Simulation summary

1. Mn3BSb(310) surface in Pm-3m, no. 221: r2SCAN vacuum work function 4.08 eV
2. ScZr3N5 in C2/m, no. 12, without spin polarization: r2SCAN ρ 5.94 g cm⁻³, cohesive energy Ec 6.87 eV per atom
3. Ca2SiO4 in C2/c, no. 15: r2SCAN ρ 3.20 g cm⁻³, energy relative to competing phases 51 meV/atom, cohesive energy Ec 6.16 eV per atom [experimental value: Ca2SiO4 (larnite, β, P21/c): density = 3.338 g/cm³ (298 K, X-ray diffraction)]
4. MnFe6In3GaTiO18 in P3: r²SCAN+U net magnetisation per magnetic atom with non-collinear spins allowed 0.71 Bohr magnetons
5. CdTe in Pm-3n: HSE06 calculated E_gap 1.53 eV [experimental value: CdTe (phase not stated): band gap = 1.5 eV (unstressed)]
6. NiRh4In3(111) surface in Im-3m, no. 229: PBEsol surface energy 1.94 J/m²
7. Co3NiPt4(101) surface in P4/mmm, no. 123: r2SCAN surface energy 2.13 J/m²
8. Ca2PtGeP4 in P1, no. 1: r2SCAN V/N 21.2 Å³ per atom
9. Ca3TbAlTi3O12 in R3, no. 146: B3LYP (remark: 4f levels left out) calculated E_gap 4.85 eV
10. In2S3 in I4_1/amd, no. 141: r2SCAN ρ 4.50 g cm⁻³, cohesive energy Ec 3.50 eV per atom [experimental value: density = 4.63 g/cm³, cohesive energy = 3.45 eV per atom (heats of formation)]
11. Rh4SbTe3 in P6_3/mmc, no. 194: r2SCAN V/N 19.8 Å³ per atom
12. Sr21Bi8Br18 in Fm-3m, no. 225: HSEsol net magnetic moment μ 0.00 μ_B/atom
13. InGaTiO5 in Pnma: r²SCAN+U heat of formation -2.46 eV per atom
14. Zn3TeSe2O4 in P2_1/c, no. 14: r²SCAN+rVV10 E_exf 33.6 meV/Å^2
15. NiCoIr2O6 in P1, no. 1: r²SCAN+U net magnetic moment μ 0.00 μ_B/atom
16. Ir2PdGe in P2_1/m, no. 11: r2SCAN ρ 15.78 g cm⁻³, energy relative to competing phases 70 meV/atom, cohesive energy Ec 5.77 eV per atom, total density of states (TDOS) at EF 0.53 per eV per atom
17. AgNi2N4F5 in I4/mmm, no. 139: HSE06 calculated direct band gap 4.08 eV
18. Nb2V5O10 in P-1, no. 2: r2SCAN ρ 5.25 g cm⁻³, energy relative to competing phases 92 meV/atom, cohesive energy Ec 6.32 eV per atom
19. MnCoIr2 in P4/mmm: r2SCAN ρ 15.81 g cm⁻³, energy relative to competing phases 16 meV/atom, cohesive energy Ec 5.78 eV per atom, total density of states (TDOS) at EF 0.71 per eV per atom
20. ordered ScSn0.5Si0.5Se3 in R3, no. 146: r²SCAN+rVV10 net magnetic moment μ 0.00 μ_B/atom
21. ordered Ge0.4Si0.6Se in C222, no. 21: r²SCAN+rVV10 V/N 26.0 Å³ per atom
22. Au5VO4 in P-1, no. 2: r²SCAN+U net magnetic moment μ 0.00 μ_B/atom
23. Lu3MgZrN5 in Cm, no. 8: r2SCAN V/N 12.6 Å³ per atom
24. Ba4CoS5 in Pnma, no. 62: r2SCAN heat of formation -1.99 eV per atom
25. LaYCrO6 in C2, no. 5: r2SCAN net magnetic moment μ 0.00 μ_B/atom
26. Ti2W5Fe6 in R-3m, no. 166: LDA (remark: the magnetic order is undecided) net magnetic moment μ 0.00 μ_B/atom
27. Fe2Al2Si3 in Pc, no. 7: r2SCAN ρ 4.44 g cm⁻³, energy relative to competing phases 114 meV/atom, cohesive energy Ec 4.50 eV per atom, total density of states (TDOS) at EF 0.28 per eV per atom
28. TiGa3Si2 in Imm2, no. 44: r2SCAN net magnetic moment μ 0.00 μ_B/atom
29. La2Ge2VN5 in Cmc2_1, no. 36: r2SCAN V/N 17.0 Å³ per atom
30. Ti3BO in Cmcm, no. 63: r²SCAN, harmonic lowest zone-centre optical mode frequency calculated with r2SCAN (negative if imaginary) 184 cm^-1, r2SCAN wavenumber of the highest optical mode at Γ excluding the non-analytical term 578 cm^-1, r2SCAN minimum phonon frequency ω_min over cell-doubling modes (< 0 if imaginary) 110 cm^-1, r²SCAN minimum phonon frequency (negative if imaginary, otherwise set to 0) 0 cm^-1, highest phonon frequency calculated with r2SCAN 593 cm^-1, first moment of the normalized r2SCAN phonon density of states 346 cm^-1
31. CrWO4 in C2/m, no. 12: HSE06 V/N 10.4 Å³ per atom
32. VCu in Cmmm, no. 65: r2SCAN ρ 7.70 g cm⁻³, energy relative to competing phases 15 meV/atom, cohesive energy Ec 4.27 eV per atom, total density of states (TDOS) at EF 0.64 per eV per atom